We ran r²SCAN on TiO(SeO4) (P21/c) (window: 700 1400) and found that its frequency of the most intense Raman mode in the 700–1400 cm⁻¹ range is 715 cm-1, its differential Raman cross-section per unit volume of the most intense peak between 700 and 1400 cm⁻¹ is 3565.4 10⁻⁹ per cm and steradian, its total Raman efficiency S_tot in the 700–1400 cm⁻¹ window without LO lines is 4305.2 10⁻⁹ per cm and steradian, its peak area of the strongest Raman mode in the 700–1400 cm⁻¹ region normalized to the area of the entire spectrum is 60 % and its maximum phonon frequency ω_max at the Gamma point (no NAC) is 1004 cm-1.
We ran GGA-PBE on Mg3Sn (I4/mmm) and found that its formation energy per atom is -0.12 eV/atom.
We ran r2SCAN, of the electrons alone, at long wavelengths on BaTi2O5 (#12) and found that its n_max − n_min is 0.147 and its real part of the refractive index is 2.259.
We ran GGA-PBE on Ba4Pt5Si3 (R3) and found that its volume per atom is 25.9 Å³ per atom.